Simulation summary

| Formula | Symmetry | System | Method | Remark | Result |
|---|---|---|---|---|---|
| trigonal ordered LiSe0.75S0.25 | P3m1, #156 | strained +3.6% in shear between [0001] and [11-20] | HSE06 hybrid DFT | without LO-TO splitting | highest Γ-point phonon frequency 376 cm⁻¹ |
| orthorhombic Hf2ZrAl3 | Cmmm, #65 | - | PET-OMat-S (machine-learned potential) | - | frequency of the lowest Γ-point optical mode (negative values denote imaginary frequencies) 118.4 cm⁻¹ |